Computed values

TPSS predicts that a (010)-oriented surface of hafnium titanate (HfTiO$_4$) in P2$_1$2$_1$2, no. 18 (film 7.6 angstroms in thickness) has an EA of 3.73 eV.
PBE+D3(BJ) gives a sheet of InTe in P63/mmc (1 layer) an EA of 3.84 eV.
HSE06+D3(BJ) gives the (100) surface of Cu2CdTiS4 in I-42m (13.6 Å film) an EA of 5.65 eV.
In the lab, HfO2 (phase not stated) shows an electron affinity of 2.7 eV. HSE06@PBE gives the (010) surface of monoclinic HfO2 in P21/c (10.3 Å film) an EA of 1.51 eV.
When LiNbO3 (R3c) is measured, the electron affinity is 1.5 eV. HSE06@PBE predicts that a (11-20)-oriented surface of trigonal lithium niobate (film 7.8 angstroms in thickness) has an EA of 3.43 eV.
PBEsol+D3 predicts that a (100)-oriented surface of CdHg$_4$Te$_5$ in I-4m2, no. 119 (film 9.4 angstroms in thickness) has an EA of 4.06 eV.
HSEsol gives the (100) surface of Ga3As2Sb in I-4m2 (10.3 Å film) an EA of 3.95 eV.
As measured, SnSe2 (P-3m1) has an electron affinity of 5.18 eV (n-type). PBE+D3(BJ) gives a two-dimensional crystal of 1T-tin diselenide in P-3m1, no. 164 (5-layer) an EA of 5.31 eV.
LAK gives the (010) surface of Ga2AlAsSb2 in Imm2 (8.6 Å film) an EA of 3.80 eV.
PBE predicts that a (11-20)-oriented surface of AlN$_2$Sc in R3m, no. 160 (film 6.6 angstroms in thickness) has an EA of 2.35 eV.
PBEsol+D3(BJ) gives a sheet of Sb2SeTe2 in R3m (3 layers) (remark: doubtful) an EA of 4.19 eV.
PBEsol gives a (001)-oriented surface of scheelite lanthanum niobate (film 11.5 angstroms in thickness) an EA of 3.02 eV.
HSE06@PBE gives a two-dimensional crystal of Hf$_2$S$_6$Zr in C2/m, no. 12 (2-layer) an EA of 4.87 eV.
PBEsol predicts that a (100)-oriented surface of BaFLiTe in P4/nmm, no. 129 (film 4.5 angstroms in thickness) has an EA of 2.63 eV.
HSEsol predicts that a two-dimensional crystal of In$_2$STe (remark: doubtful) has an EA of 3.85 eV.
WC gives a (0001)-oriented surface of beta-germanium nitride (film 7.8 angstroms in thickness) an EA of 5.31 eV.
PBEsol gives the (110) surface of TiSnS4 in Imma (7.6 Å film) an EA of 5.73 eV.
revPBE gives a two-dimensional crystal of Pt$_2$SSe$_7$Sn$_2$ (remark: doubtful) an EA of 4.53 eV.
PBE0@PBE predicts that a (010) surface slab of calcium fluoride (CaF$_2$) (ca. 8 Å thick, outermost fluorine exchanged for chlorine) has an EA of 2.36 eV.
PBE predicts that a two-dimensional crystal of Bi$_2$STe$_2$ has an EA of 4.44 eV.
SCAN predicts that a (11-20)-oriented surface of Al$_2$NP in P3m1, no. 156 (film 7.0 angstroms in thickness) has an EA of 3.63 eV.
HSE06@PBE predicts that a sheet of InGaSeTe in P3m1 (1 layer) (remark: doubtful) has an EA of 4.20 eV.
WC predicts that the (11-20) surface of InAlPAs in P3m1 (6.1 Å film) has an EA of 4.39 eV.
optB88-vdW gives a (11-20)-oriented surface of sodium yttrium sulfide (NaYS$_2$) in R-3m, no. 166 (film 6.0 angstroms in thickness) an EA of 3.10 eV.
HSE06@PBE predicts that a (10-10)-oriented surface of wurtzite aluminum phosphide in P6$_3$mc, no. 186 (film 10.0 angstroms in thickness) has an EA of 3.60 eV.
PBEsol gives a (100)-oriented surface of Br$_2$CuLi in Pmn2$_1$, no. 31 (film 6.0 angstroms in thickness) an EA of 2.93 eV.
PBE predicts that a (11-20)-oriented surface of C$_2$SiTi in P6$_3$mc, no. 186 (film 7.9 angstroms in thickness) has an EA of 3.24 eV.
PBE predicts that a (010)-oriented surface of Be$_3$MgO$_4$ in Cm, no. 8 (film 5.7 angstroms in thickness) has an EA of 1.96 eV.
Measurements on TiO2 (rutile, P42/mnm) find an electron affinity of 4 eV. PBEsol+U predicts that the (110) surface of rutile TiO2 in P42/mnm (13.0 Å film) has an EA of 4.98 eV.
r2SCAN+D3(BJ) predicts that a two-dimensional crystal of Cd$_2$Cl$_6$Mg in P-31m, no. 162 (2-layer) has an EA of 3.63 eV.
WC predicts that a (11-20)-oriented surface of Ge$_2$SiSn in P3m1, no. 156 (8.2 Å layer with hydrogen surface passivation) has an EA of 3.22 eV.
PBEsol+D3(BJ) gives a sheet of LaOBiS2 an EA of 4.50 eV.